At the HSE level, Ni1 Ta1 [Pmma] shows a theoretical energy band gap of 0.00 eV. At the SCAN level, Cu1 Ga2 Mn1 Rh4 [P4/mmm] shows a magnetic moment of 0.53 μ_B/atom. At the GGA-PBEsol level, Co2 Ni1 Si2 [R3m] shows a formation energy of -0.51 eV per atom. According to vdW-DF2, Ba2Sr2SnS5 [P1] (P1 order with 56% unlike pairs) (remark: doubtful: it includes the strain energy of another functional's geometry) has an energy relative to the ordered Cm structure of -7.540 meV/atom.